| compound | system | functional | remark | result |
|---|---|---|---|---|
| amorphous indium-zinc oxide (1:3 In:Zn) | Zn atom (bonded to 5 O; 3.14 Å from the defect) at an O vacancy holding two H (charge 0; as two H on metals; the missing O was bonded to 1 In and 3 Zn; nearest metals In at 2.0 Å, Zn at 2.1 Å, Zn at 2.1 Å, Zn at 2.3 Å and In at 3.3 Å) | r2SCAN meta-GGA | such values missed their lab check; a learned potential made the glass; the sign means little, as η is near 1 | quadrupole coupling C_Q of ⁶⁷Zn -11.6 MHz; field-gradient asymmetry η 0.95 |
| amorphous gallium-zinc oxide (1:2 Ga:Zn) | Zn atom (bonded to 4 O at 1.90 to 2.07 Å), pristine, quenched model 5 | r2SCAN with semicore states | such values missed their lab check; a learned potential made the glass | quadrupole coupling C_Q of ⁶⁷Zn 24.7 MHz |
| amorphous gallium-zinc oxide (1:5 Ga:Zn) | Zn atom (bonded to 4 O; 3.82 Å from the defect) at an O vacancy holding one H (charge +1; as H on metal; the missing O was bonded to 1 Ga and 2 Zn; nearest metals Ga at 1.7 Å, Zn at 1.9 Å, Zn at 2.1 Å, Ga at 3.2 Å and Zn at 3.2 Å) | LAK on r2SCAN geometries | such values missed their lab check; a learned potential made the glass; the sign means little, as η is near 1 | quadrupole coupling C_Q of ⁶⁷Zn 25.3 MHz |